DFT results

DFT-r2SCAN predicts that a (011)-oriented Li5AlO4 surface (No. 59) has a surface energy σ of 0.9 J/m2.
DFT-HSE06 predicts that Be3CdPo4 (I-42m) has a computed energy gap of 1.6 eV.